- Cu2 Pt1 W1 (P4/mmm): PET-OMat-S (machine-learned potential) G_VRH 36.62 GPa, E_VRH 103.5 GPa, c11 269.5 GPa, c12 237.2 GPa, c13 174.8 GPa, c33 187.0 GPa
- Al1 C1 Nb1 (P4/nmm): PET-MAD-S 1.6 (machine-learned potential) (remark: doubtful: the cell is unstable against strain in DFT) G_VRH 88.93 GPa, E_VRH 230.8 GPa, c11 315.2 GPa, c12 200.8 GPa, c13 124.2 GPa, c33 233.6 GPa